Within DFT (r2SCAN), Y on Al's site next to Zr on Al's site in wurtzite AlN in P63mc (charge +1) (remark: such values missed their lab check) is found to have a N 1s binding energy shift relative to defect-free bulk in the initial-state approximation (single atom 1.3 Å from the defect centre) of 0.58 eV, a N 1s binding energy shift relative to defect-free bulk in the initial-state approximation (single atom 2.0 Å from the defect centre) of 1.01 eV, an initial-state N 1s core-level binding-energy shift relative to the perfect crystal, averaged over 2 atoms 2.7 Å from the defect center of -0.03 eV, an initial-state N 1s core-level binding-energy shift relative to the perfect crystal, averaged over 2 atoms 3.1 Å from the defect center of 0.65 eV, an initial-state N 1s core-level binding-energy shift relative to the perfect crystal, averaged over 2 atoms 3.3 Å from the defect center of 0.60 eV and a N 1s binding energy shift relative to defect-free bulk in the initial-state approximation (single atom 3.6 Å from the defect centre) of 0.09 eV.
Within DFT (r2SCAN), C on B's site next to a vacancy of N in h-BN in P63/mmc (at the measured lattice, charge 0) (remark: such values missed their lab check) is found to have a N 1s binding energy shift relative to defect-free bulk in the initial-state approximation (single atom 3.6 Å from the defect centre) of 0.11 eV.
Within DFT (r2SCAN), In on Ga's site next to interstitial H in wurtzite GaN in P63mc (charge +1) (remark: such values missed their lab check) is found to have a N 1s binding energy shift relative to defect-free bulk in the initial-state approximation (single atom 0.6 Å from the defect centre) of 1.29 eV, an initial-state N 1s core-level binding-energy shift relative to the perfect crystal, averaged over 3 atoms 3.0 Å from the defect center of 0.40 eV, a N 1s binding energy shift relative to defect-free bulk in the initial-state approximation (single atom 3.1 Å from the defect centre) of 0.55 eV, an initial-state N 1s core-level binding-energy shift relative to the perfect crystal, averaged over 3 atoms 3.2 Å from the defect center of 0.49 eV, an initial-state N 1s core-level binding-energy shift relative to the perfect crystal, averaged over 2 atoms 3.4 Å from the defect center of 0.42 eV and an initial-state N 1s core-level binding-energy shift relative to the perfect crystal, averaged over 2 atoms 3.5 Å from the defect center of 0.45 eV.